Simulation summary

Compound, Space group, Theory, Result
MgCd2SeTe2, Imm2, PBEsol, highest Γ-point phonon frequency of the simulation cell 263.0 cm⁻¹
ordered Ba0.5Sr0.5MoO4, Pm, r2SCAN, highest Γ-point phonon frequency of the simulation cell 924.1 cm⁻¹; mixing energy relative to BaMoO4 and SrMoO4 in the P21/m structure 11.27 meV atom⁻¹